According to r2SCAN+rVV10, the reaction AlMe2* → AlMe* + Me* (further dissociation; following AlMe3 → AlMe2* + Me*; the grafted Al is bonded to two O and one Zn of the surface) on clean ZnO(10-10) surface (wurtzite, B4) (lateral cell area of 1.34 nm²) has a Bader charge of the reacting Zn atom at the transition state of 1.23 e, a Bader charge of the reacting O atom at the transition state of -1.32 e, a Bader charge of the reacting Al atom at the transition state of 2.46 e and a Bader charge of the reacting C atom at the transition state of -0.35 e.
At the r2SCAN meta-GGA level, an O atom (bonded to 2 Ga and 2 Zn; 3.31 Å from the defect) at an O vacancy holding two H (charge +2; as one H on metal and a hydroxyl; the missing O was bonded to 2 In and 1 Zn; nearest metals In at 1.8 Å, Zn at 2.5 Å, Zn at 2.7 Å, In at 2.8 Å and Zn at 3.2 Å) in amorphous In-Ga-Zn oxide (In:Ga:Zn = 2:1:2) (remark: such values missed their lab check; a learned potential made the glass; the structure isn't a minimum in HSE06; includes a lasting rearrangement of the glass) shows a quadrupole coupling C_Q of ¹⁷O of 1.81 MHz and a field-gradient asymmetry η of 0.31.
According to harmonic transition-state theory on RPBE//rev-vdW-DF2, the surface step TaCl5* + Si* → TaCl4* + SiCl* on the Si-terminated TaSi2(10-12) surface carrying 11.8 preadsorbed Si per nm² (lateral cell area: 1.53 nm²) (remark: a ligand has nearly left the adsorbed molecule; the surface itself rearranges; may be too fast, as any rise to the separated fragments isn't counted) has a log10 of the forward rate constant in s⁻¹ (200 °C, per site at unit coverages) of 6.7, a log10 of the forward rate constant in s⁻¹ (300 °C, per site at unit coverages) of 7.8 and a log10 of the forward rate constant in s⁻¹ (400 °C, per site at unit coverages) of 8.5.
At the ωB97M-V/SMD//B3LYP-D4 level, Hf–O bond scission in Hf(OH)3-OHf(OH)3, a molecular model of HfO2, via acidic hydrolysis with H3O⁺ in water (6 extra explicit H2O, [etchant] = 1 M, hydrolysis pathway) (remark: this method missed its lab check; includes the metal's uptake of water; the metal may hold too few waters; forms with a further bridge, which can be much lower, were left out) shows a Gibbs energy of the reactant complex relative to the separated reactants (25 °C) of -161.6 kJ/mol, a Gibbs energy of the transition state relative to the separated reactants (Hf-O breaks, 25 °C) of -99.3 kJ/mol and a Gibbs energy of the product complex relative to the separated reactants (25 °C) of -130.4 kJ/mol.
According to rev-vdW-DF2, the reaction Ru(Me-amd)2(CO)2* → Ru(Me-amd)(CO)2* + Me-amd* on Ru(0001) precovered with 7.5 O per nm² (1.59 nm² cell, Me-amd: N,N'-dimethylacetamidinate) (remark: this method missed its lab check on clean surfaces' barriers; the barrier may be far too high, as the path may not begin at the reactant's lowest pose) has an activation barrier from the adsorbed reactant of 1.73 eV and an energy of the transition state relative to the gas-phase reactant of -1.77 eV.
According to LAK on r2SCAN geometries, an O atom (bonded to 1 In and 2 Ga at 1.84 to 2.17 Å) in amorphous indium gallium oxide with an atomic In:Ga ratio of 3:1 (defect-free, melt-quenched sample 7) (remark: such values missed their lab check; a learned potential made the glass) has a quadrupole coupling C_Q of ¹⁷O of 5.37 MHz.
According to r2SCAN+rVV10, a free-standing (001) film of 6 cation layers cut from tetragonal (P42/nmc) ZrO2 (indexed on a 3.6 × 3.6 × 5.2 Å cell, bare) (remark: not checked against measurements; it may have no barrier to the lower form; only metastable) has a surface energy (mean of both faces) of 1.65 J/m², an energy relative to the bulk monoclinic (P21/c) phase of 504.2 meV per cation, an energy above the lowest structure found for this film of 9 meV per cation and a magnitude of the difference between its faces' vacuum levels of 0.00 eV.
According to r2SCAN molecular dynamics, the recoil ejection of Ga from the surface of rearranged form of bare β-Ga2O3(010) (kick 25° from the outward normal at a random open azimuth to the Ga atom, which has 4 Ga-O bonds to the surface and lies 0.29 Å below the highest atom, 1.37 nm² cell at 0 K) (remark: not checked against measurements; a weaker kick sends it skimming sideways, and might free it in the end) has a threshold recoil energy of 14.8 eV and a ratio of the threshold recoil energy to the frozen-atom removal energy of 1.33.
According to DFT (PBEsol), the band of the rock of CH3 bonded to Si (mixed with the motion of the slab's own bonds; the higher in wavenumber of 2 such; 10 modes per cell) on amorphous SiO2 with 4.1 Si-CH3 per nm² (A_cell = 1.5 nm²) (remark: not checked against measurements; one small patch, and a learned potential made the glass; less sure, as it couples to atoms that were held) has an infrared intensity (per cell, field normal to the surface) of 150 km/mol.
At the LAK on r2SCAN geometries level, an In atom (bonded to 6 O; 2.76 Å from the defect) at interstitial H (charge +1; as a hydroxyl; nearest metals In at 2.7 Å, In at 2.8 Å, Zn at 2.8 Å, In at 2.9 Å and In at 3.1 Å) in amorphous indium zinc oxide with an atomic In:Zn ratio of 2:1 (remark: such values missed their lab check, which had only other elements; a learned potential made the glass) shows a quadrupole coupling C_Q of ¹¹⁵In of 117 MHz.
According to DD-RSH-CAM, a vanadium-for-W substitution in tungsten trioxide [P21/c, No. 14] (remark: less sure for a partly filled d or f shell; this method missed its lab check) has a transition level above valence band (+3/+2) of 1.34 eV and a transition level below conduction band (+3/+2) of 2.52 eV.
At the r2SCAN meta-GGA level, interstitial Rh in α-Al2O3 [R-3c] (in its lowest form at each charge) (remark: not checked against measurements) shows a relaxation volume (charge +2, Fermi level at the valence band top) of 17.1 Å³ and a relaxation volume (charge +2, Fermi level at the conduction band bottom) of 33.1 Å³.